Computed values

ordered GeSe<sub>0.75</sub>S<sub>0.25</sub> [P-1, #2], Ag<sub>i</sub> defect, an ordered alloy by r2SCAN+rVV10 => distance from the Ag atom to its nearest neighbour, Ge (charge +1) 2.44 Å, distance from the Ag atom to its nearest neighbour, S (charge -1) 2.47 Å